First-principles data

GaN (space group P63mc), Y on Ga's site at the threading mixed (a+c) dislocation, Burgers vector 1/3⟨11-23⟩, line along [0001], glide plane (1-100), lowest core structure found, one defect per 10.4 Å of line / DFT-r2SCAN / nearest-neighbour distance of Y in the bulk, charge state 0 2.18 angstrom / Lowdin charge of Y, bulk defect in charge state 0 1.07 e / relaxation volume in the bulk, charge state 0 11.4 Å3
Rh (space group Fm-3m), Y solute substituting for Rh at the edge dislocation with Burgers vector 1/2⟨110⟩, slip vector 1/2⟨110⟩ on (111), line sense along ⟨112⟩, one defect per 9.3 Å of dislocation length / DFT-PBEsol / distance between Y and its closest neighboring atom in the bulk 2.74 angstrom / Löwdin atomic charge on Y (bulk) -0.18 e